We ran HSE06 ΔSCF on r2SCAN geometries on Ta substituting for Hf in m-hafnium dioxide (charge +1, atom: O with 1 Ta at 1.94 Å and 2 Hf at 2.12 to 2.20 Å, 1.9 Å from the defect) (remark: such values missed their lab check) and found that its oxygen 1s core-electron binding energy minus its value at the same site in the defect-free lattice is 0.68 eV and its O 1s core-level binding energy shift relative to the average over O sites in the perfect crystal is 0.42 eV.
We ran r2SCAN ΔSCF on an O atom (neighbours Ga at 1.82 Å (which has 4 O), Zn at 1.98 Å (4 O), Zn at 2.04 Å (4 O), Zn at 2.13 Å (5 O)) in amorphous In-Ga-Zn oxide (In:Ga:Zn = 1:1:4) (defect-free, quenched sample 3) (remark: not checked against measurements; a learned potential made the glass) and found that its O 1s core-level shift (CLS) from the mean O binding energy in the pristine film is 0.20 eV.
When an O atom (bonded to 1 Zn at 2.03 Å and 3 In at 2.06 to 2.25 Å; 4.9 Å into the amorphous In3GaZn2O8 from the interface) in a stack of amorphous HfO₂ film on amorphous In₃GaZn₂O₈ is calculated with PBEsol ΔSCF on HSE06 geometries (remark: atoms' shifts narrowly missed their lab check; one small model of the interface), the O 1s chemical shift from the average binding energy in the bulk-like region of the amorphous In₃GaZn₂O₈ is 0.22 eV, the O 1s binding-energy shift in the initial-state approximation, referenced to the mean line inside the amorphous In₃GaZn₂O₈ layer is 0.43 eV and the O 1s final-state shift vs. the mean BE inside the a-In₃GaZn₂O₈ layer is -0.21 eV.
We ran r2SCAN ΔSCF on an O atom (neighbours In at 2.03 Å (which has 5 O), In at 2.21 Å (5 O), In at 2.29 Å (6 O), In at 2.29 Å (6 O); 2.66 Å from the defect) at an O vacancy holding one H (charge +1; as H on metal; the missing O was bonded to 4 In; nearest metals In at 1.9 Å, In at 2.2 Å, In at 2.3 Å, In at 2.5 Å and In at 3.7 Å) in amorphous In2O3 (remark: not checked against measurements; a learned potential made the glass; without the cell's charged background, about 0.2 eV higher per unit of positive charge) and found that its O 1s core-level shift (CLS) from the mean O binding energy in the pristine film is 0.55 eV.
We ran HSE06 ΔSCF on r2SCAN geometries on an O atom (of a hydroxyl; neighbours Zn at 2.01 Å (which has 4 O), Zn at 2.08 Å (5 O), In at 2.25 Å (5 O); H at 0.991 Å; 0.99 Å from the defect) at interstitial H (charge +1; as a hydroxyl; nearest metals Zn at 2.4 Å, In at 2.8 Å, Zn at 2.8 Å, Zn at 2.8 Å and In at 2.9 Å) in amorphous In-Zn-O with In:Zn = 1:5 (remark: a learned potential made the glass; includes a lasting rearrangement of the glass; without the cell's charged background, about 0.2 eV higher per unit of positive charge) and found that its O 1s core-level shift (CLS) from the mean O binding energy in the pristine film is 1.44 eV.
We ran LAK ΔSCF on r2SCAN geometries on an O atom (neighbours In at 2.04 Å (which has 6 O), In at 2.08 Å (6 O), In at 2.19 Å (6 O)) in a-In–Ga–Zn–O with cation ratio In:Ga:Zn = 3:1:2 (defect-free, quenched sample 7) (remark: not checked against measurements; a learned potential made the glass) and found that its O 1s core-level shift (CLS) from the mean O binding energy in the pristine film is -0.38 eV.
When an O atom (neighbours Ga at 1.91 Å (which has 4 O), Ga at 1.91 Å (4 O), Zn at 2.01 Å (3 O), Zn at 2.14 Å (4 O); 2.68 Å from the defect) at an O vacancy holding one H (charge +1; as H on metal; the missing O was bonded to 1 Ga and 3 Zn; nearest metals Zn at 1.7 Å, Zn at 1.8 Å, Zn at 2.6 Å, Ga at 3.2 Å and Ga at 3.2 Å) in amorphous Ga-Zn-O with Ga:Zn = 1:1 is calculated with LAK ΔSCF on r2SCAN geometries (remark: not checked against measurements; a learned potential made the glass; includes a lasting rearrangement of the glass; without the cell's charged background, about 0.2 eV higher per unit of positive charge), the O 1s core-level shift (CLS) from the mean O binding energy in the pristine film is 0.80 eV.
When an O atom (of a hydroxyl; neighbours Zn at 1.93 Å (which has 4 O), Zn at 2.00 Å (4 O); H at 0.973 Å; 0.97 Å from the defect) at interstitial H (charge -1; as a hydroxyl; nearest metals Zn at 2.5 Å, Zn at 2.7 Å, Zn at 2.8 Å, Ga at 2.9 Å and Ga at 3.0 Å) in amorphous Ga-Zn-O with Ga:Zn = 1:2 is calculated with r2SCAN ΔSCF (remark: a learned potential made the glass; it may ionize in a larger cell; metals trap two of the electrons, and in HSE06 such forms are almost never as stable as charge +1; without the cell's charged background, about 0.2 eV higher per unit of positive charge), the O 1s core-level shift (CLS) from the mean O binding energy in the pristine film is 0.47 eV.
When an O atom (in C8H11O2Si; bonded to C and Si; accepting an H bond from O) of the adsorbed product of the step O-H* + SiPh(OMe)3 → O-SiPh(OMe)2* + MeOH on amorphous SiO2 with 4.1 OH per nm² (coverage 0.69 per nm²) is calculated with PBEsol ΔSCF on r2SCAN+rVV10 geometries (remark: not checked against measurements; one small patch, and a learned potential made the glass; the surface is metastable, as it has a lower form; the product may have lower forms), the core-level O 1s binding-energy shift (relative to O bonded to C and Si in gaseous SiPh(OMe)3) is 0.54 eV.
When an O atom (bonded to 2 Si at 1.64 to 1.71 Å with an angle of 134°; 2.8 Å from the defect's centre; 2.1 Å into the Si from the interface) at a regular Si-Si bond with added H (charge +1; 1.9 Å into the Si from the interface) in a stack of SiO2 on Si(001) (model 2) is calculated with r2SCAN ΔSCF on HSE06 geometries (remark: atoms' shifts narrowly missed their lab check; one small model of the interface), the EB(O 1s, with defect) − EB(O 1s, same atom without defect) is 0.72 eV.
We ran RPBE ΔSCF on r2SCAN+rVV10 geometries on an O atom (bonded to C, and to Al of the surface) of intact adsorbed acetic acid on clean Al(111) (coverage 0.91 per nm²) (remark: not checked against measurements) and found that its chemical shift of the oxygen 1s binding energy relative to oxygen bonded to carbon in AcOH vapour, corrected by adding the work function of the adsorbate-free surface is -3.07 eV.
When N on O's site next to a vacancy of O in cubic Sc2O3 (space group Ia-3) (charge +1, atom: O with 4 Sc at 1.97 to 2.21 Å, 4.3 Å from the defect) is calculated with r2SCAN ΔSCF (remark: such values missed their lab check), the ΔBE(O 1s) vs. defect-free bulk is 0.57 eV, the initial-state O 1s binding-energy shift with respect to the pristine crystal is 0.54 eV and the ΔEB(O 1s) due to final-state effects (vs. the pristine host) is 0.03 eV.
We ran LAK ΔSCF on r2SCAN geometries on an O atom (neighbours Zn at 2.01 Å (which has 4 O), Ga at 2.02 Å (3 O), In at 2.21 Å (5 O), In at 2.21 Å (4 O); 2.51 Å from the defect) at an O vacancy (charge 0; the missing O was bonded to 2 In and 1 Ga; nearest metals Ga at 1.4 Å, In at 1.7 Å, In at 2.3 Å, Ga at 3.3 Å and Zn at 3.8 Å) in low-density amorphous InGaZnO₄ (4.75 g/cm³) (remark: not checked against measurements; a learned potential made the glass) and found that its O 1s core-level shift (CLS) from the mean O binding energy in the pristine film is -0.06 eV.
When O on Ge's site in diamond-cubic Ge (space group Fd-3m) (at the measured lattice, charge 0, atom: O with 2 Ge at 1.85 Å, part of the defect) is calculated with HSE06 ΔSCF on r2SCAN geometries (remark: such values missed their lab check; one k-point can split like atoms by about 0.3 eV), the ΔEB(O 1s) relative to O_i (q = 0) is 0.12 eV.
We ran HSE06 ΔSCF on r2SCAN geometries on a pair made of B substituting for Mg and H in an interstitial position in B1 magnesia (charge 0, atom: O with 1 B at 1.56 Å and 5 Mg at 2.07 to 2.32 Å, 1.6 Å from the defect) (remark: such values missed their lab check) and found that its ΔBE(O 1s) vs. defect-free bulk is 1.02 eV.
We ran HSE06 ΔSCF on an O atom (bonded to 1 H at 0.96 Å and 2 Al at 1.89 to 1.99 Å; bonded to the added H; 2.6 Å into the amorphous Al2O3 from the interface) at interstitial H (charge +1; 1.9 Å into the amorphous Al2O3 from the interface) in a stack of amorphous HfO2 on amorphous Al2O3 (remark: atoms' shifts narrowly missed their lab check; one small model of the interface) and found that its EB(O 1s, with defect) − EB(O 1s, same atom without defect) is 2.73 eV.
When an O atom (bonded to 3 Hf at 2.05 to 2.19 Å; 5.4 Å from the defect's centre; 4.1 Å into the amorphous HfO2 from the interface) at an O vacancy with added 2 F (charge 0; 0.8 Å into the amorphous HfO2 from the interface) in a stack of amorphous HfO₂ film on amorphous InGaZnO₄ is calculated with r2SCAN ΔSCF on HSE06 geometries (remark: atoms' shifts narrowly missed their lab check; one small model of the interface; includes a wider rearrangement of the stack; atoms move off their sites; the band offset between the layers probably has the wrong sign), the ΔBE(O 1s) vs. the interior mean of defect-free amorphous InGaZnO₄ is -1.22 eV.
We ran PBEsol ΔSCF on HSE06 geometries on an O atom (bonded to 2 Si at 1.61 to 1.62 Å with an angle of 137°; 4.0 Å from the defect's centre; 2.1 Å into the amorphous SiO2 from the SiO2/HfO2 interface nearest the channel's upper face) at interstitial H (charge -1; 2.2 Å into the amorphous SiO2 from the Si0.75Ge0.25/SiO2 interface at the channel's upper face) in a stack of HfO₂/SiO₂ on s-Si₀.₇₅Ge₀.₂₅(001) (pseudomorphic to Si) (remark: atoms' shifts narrowly missed their lab check; one small model of the interface; the alloy is an ordered stand-in; includes a wider rearrangement of the stack; atoms move off their sites) and found that its O 1s CLS vs. the average BE in the interior of the defect-free a-SiO₂ layer atop the channel is -0.02 eV, its initial-state part of the O 1s shift (relative to the mean line inside the amorphous SiO2 on the channel's upper face without the defect) is -0.11 eV and its final-state (screening) part of the O 1s shift (relative to the mean line inside the amorphous SiO2 on the channel's upper face without the defect) is 0.09 eV.
We ran PBEsol ΔSCF on r2SCAN+rVV10 geometries on an O atom (bonded to C, and to Ir of the surface) of intact adsorbed HCOOH on clean Ir(111) (coverage 0.98 per nm²) (remark: not checked against measurements) and found that its chemical shift of the oxygen 1s binding energy relative to oxygen bonded to carbon in HCOOH vapour, corrected by adding the work function of the adsorbate-free surface is -1.06 eV.
When an O atom (bonded to H and C) of intact adsorbed EtCOOH on clean Rh(111) (coverage 1.01 per nm²) is calculated with RPBE ΔSCF on r2SCAN+rVV10 geometries (remark: not checked against measurements), the core-level O 1s binding-energy shift (relative to O bonded to H and C in gaseous EtCOOH, after adding the adsorbate-free surface's work function) is -1.85 eV.
We ran PBEsol ΔSCF on HSE06 geometries on an O atom (bonded to 1 H at 1.02 Å and 2 Al at 1.75 to 1.81 Å; bonded to the added H; 3.6 Å into the amorphous Al2O3 from the interface) at interstitial H (charge +1; 4.1 Å into the amorphous Al2O3 from the interface) in a stack of amorphous Al₂O₃ film on amorphous In₃GaZn₂O₈ (remark: atoms' shifts narrowly missed their lab check; one small model of the interface; includes a wider rearrangement of the stack) and found that its EB(O 1s, with defect) − EB(O 1s, same atom without defect) is 1.52 eV, its initial-state contribution to the O 1s core-level shift relative to the same atom without the defect is 1.24 eV and its ΔEB^final(O 1s), screening term only, vs. the same atom without the defect is 0.28 eV.
We ran PBEsol ΔSCF on r2SCAN+rVV10 geometries on an O atom (bonded to H and C) of intact adsorbed tBuCOOH on clean Ru(0001) (coverage 0.99 per nm²) (remark: not checked against measurements) and found that its core-level O 1s binding-energy shift (relative to O bonded to H and C in gaseous tBuCOOH, after adding the adsorbate-free surface's work function) is -1.59 eV.
When an O atom (bonded to 1 H at 0.98 Å and 2 Al at 1.82 to 1.91 Å; bonded to the added H; 1.8 Å into the amorphous Al2O3 from the interface) at an O vacancy with added 2 H (charge +4; 1.6 Å into the amorphous Al2O3 from the interface) in a stack of amorphous Al₂O₃ film on amorphous InGaZn₄O₇ is calculated with HSE06 ΔSCF (remark: atoms' shifts narrowly missed their lab check; one small model of the interface; includes a wider rearrangement of the stack; atoms move off their sites; the passivant doesn't stay bonded at the defect), the EB(O 1s, with defect) − EB(O 1s, same atom without defect) is 4.36 eV.
We ran LAK ΔSCF on r2SCAN geometries on an O atom (of a hydroxyl; neighbours Ga at 1.99 Å (which has 5 O), In at 2.23 Å (6 O); H at 0.992 Å; 0.99 Å from the defect) at interstitial H (charge -1; as a hydroxyl; nearest metals Ga at 2.5 Å, In at 2.6 Å, In at 2.7 Å, Ga at 2.8 Å and In at 3.1 Å) in amorphous In-Ga-Zn oxide (In:Ga:Zn = 4:1:1) (remark: a learned potential made the glass; metals trap two of the electrons, and in HSE06 such forms are almost never as stable as charge +1; includes a lasting rearrangement of the glass; without the cell's charged background, about 0.2 eV higher per unit of positive charge) and found that its O 1s core-level shift (CLS) from the mean O binding energy in the pristine film is 0.82 eV.